Calculated properties

- HgAg$_2$Cs$_3$Cl$_9$ [P-3m1, no. 164]: r²SCAN+rVV10 imaginary part of the interband dielectric function at 3 eV 0.34, imaginary part of the interband dielectric function at 5 eV 0.73
- C$_{14}$H$_{19}$BrO$_4$ [P2$_1$, no. 4]: r²SCAN+rVV10 distance between the nearest carbon and hydrogen atoms 1.09 Å, distance between the nearest carbon and oxygen atoms 1.21 Å, nearest-neighbour C–C distance 1.51 Å, distance between the nearest carbon and bromine atoms 1.98 Å